DFT results

At the rigid-ion Morse (force field) level, the strontium aluminum tin oxide SrAl2SnO6 (I-42m) shows a V/N of 10.4 Å3/atom.
According to DFT (LDA), InGa2P3 (Cm) (+0.75% uniaxial strain along [100]) has a V/N of 21.4 Å3/atom.
According to DFT-PBEsol, tetragonal Mo5Si3 (biaxially strained by +1% in the (001) plane) has a calculated bandgap energy of 0.00 eV. In experiments on unstrained Mo5Si3 (I4/mcm), the band gap is 0 eV (metallic, no gap).
At the DFT-PBE level, intermetallic LiPtGa2 (Fm-3m) shows a N(E) within ~0.2 eV of EF of 0.228 states/eV per atom and an average vF of 10.81 10⁵ m/s.
According to DFT (LDA), hexagonal GaInO3 (ε_[0001] = -1.5%, uniaxial) has a harmonic mean of the directional hole effective masses of 1.532 m0.
At the DFT-PBE level, the lithium iron telluride Li2FeTe2 (P-4m2) (biaxially strained by -1% in the (001) plane) (remark: not the ground state) shows an a of 4.365 angstrom, a unit cell dimension c of 6.725 angstrom, a mass density of 4.210 g/cm^3, a mean distance to the closest neighbouring atom of 2.722 angstrom, a shortest center-to-vertex distance in the Li coordination polyhedron of 2.700 angstrom and a maximum first-shell bond length around lithium of 2.812 angstrom.
At the DFT-PBE level, anatase-type ZrO2 (I41/amd) shows a min. optical phonon freq. at Γ (imag. as negative) of 120.1 1/cm.
According to PET-OMat-S (machine-learned potential), Li4NBr (P-43m) has a V/N of 20.7 Å3/atom.